Calculated properties

We ran r²SCAN+rVV10 on the initially bare bixbyite In$_{2}$O$_{3}$(111) surface after replacement of 6.8 O/nm² with Br (2 Br per O replaced) (simulation cell with a 1.78 nm² cross-section parallel to the surface) (remark: a rebuilt layer, which a real surface needn't reach) and found that its mean Bader charge on the unmodified surface, lifted In bonded to 5 added Br is 1.92 e and its mean q$_{Bader}$(In) after modification, lifted surface In bonded to 5 added Br atoms is 1.48 e.
We ran BEEF-vdW on rescaled rev-vdW-DF2 geometries on one Ru dopant at a first-layer Pd lattice site of the Pd(100) slab (remark: the same calculation in rev-vdW-DF2 missed its lab check on pure metals; magnetic, but relaxed without spin) and found that its substitutional formation energy E$_{form}$ (Ru supplied by solid ruthenium, Pd removed to solid palladium) is 1.13 eV and its segregation energy relative to the equivalent site 3.9 Å below the surface (negative if this site is favored) is 0.60 eV.
We ran PBEsol ΔSCF on r²SCAN+rVV10 geometries on a Ti atom (bonded to 4 I, and to Ni of the surface) of intact adsorbed TiI4 on clean NiAl(110) (adsorbate coverage of 1.08 per nm²) (remark: not checked against measurements; at best metastable, as a reacted form is lower; less sure for a transition metal in a compound) and found that its core-level Ti 2p3/2 binding-energy shift (relative to Ti bonded to 4 I in gaseous titanium tetraiodide, after adding the adsorbate-free surface's work function) is -3.40 eV.
We ran LAK on r²SCAN geometries on an O atom (bonded to 3 Ga and 1 Zn; 3.90 Å from the defect) at interstitial H (charge +1; as a hydroxyl; nearest metals Zn at 2.3 Å, Zn at 2.4 Å, In at 2.5 Å, Ga at 2.7 Å and Ga at 3.4 Å) in low-density amorphous structure of InGaZnO$_{4}$ at 5.53 grams per cubic centimetre (remark: such values missed their lab check; a learned potential made the glass) and found that its ¹⁷O NMR quadrupolar coupling parameter C_Q is 2.51 MHz.